Calculated properties

Compound; Symmetry; Case; Method; Remark; Result
near-interface oxygen vacancy in a-La2O3/a-SiO2; -; d = 3.3 Å from interface 2 into a-SiO2, local coordination 2 × Si; TASK; "one site in one model; a metastable level in HSE06; the same calculation in HSE06 missed its lab check"; (+1/0) charge transition level above the VBM of amorphous La2O3 0.01 eV
non-crystalline In-Zn oxide of metal composition In:Zn = 2:1; -; "O atom (bonded to 3 In; 3.64 Å from the defect) at an O vacancy holding one H (charge +1; as H on metal; the missing O was bonded to 3 In; nearest metals In at 2.0 Å, In at 2.3 Å, In at 3.4 Å, In at 3.6 Å and In at 3.8 Å)"; r²SCAN; "not checked against measurements; a learned potential made the glass; without the cell's charged background, about 0.2 eV higher per unit of positive charge; with the core hole its sign may differ"; "initial-state O 1s core-level binding energy shift relative to the O average in the defect-free film -0.63 eV; O 1s binding energy shift without final-state effects, relative to the same atom in the absence of the defect -0.07 eV"
PF2(a) → PF(a) + F(a) on the Pt(111) facet; -; -; RPBE//rev-vdW-DF2; not checked against measurements; reaction energy at infinite separation of the adsorbed species 1.02 eV
IrSi; Pnma, #62; one He atom captured by the Ir monovacancy, 6 Si and 4 Ir around the helium atom; RPBE on rescaled r2SCAN geometries; not checked against measurements; "Eb of interstitial He to the vacancy (no ZPE, Eb > 0 for attraction) 1.83 eV; energy released when the vacancy captures an interstitial He atom (positive if exothermic, with r²SCAN zero-point correction) 1.88 eV"